Task: estimate the result of a mean-field microkinetic model on optB88-vdW//rev-vdW-DF2 (worse than guessing on published processes) for thermal ALD of Cu on Cu(111) from Cu(dmap)2, then O2 (doses: 10 Pa for 2 s then 100 Pa for 10 s, with 5 s purges, dmap: 1-dimethylamino-2-propoxide) (remark: this model missed its lab check; deposition by the precursor itself is probably false at low temperatures; the growth of metal is probably false, as such processes give oxides; the precursor already loosens a ligand as it lands; the model has no sink for the precursor's carbon, so any that stays limits growth; saturation is unsure, as dense layers rebuild the surface; unlimited, CVD-like growth from an endless supply of gas, with solid C favoured).
Answer: net Cu growth per cycle (400 °C) 120000 atoms/nm²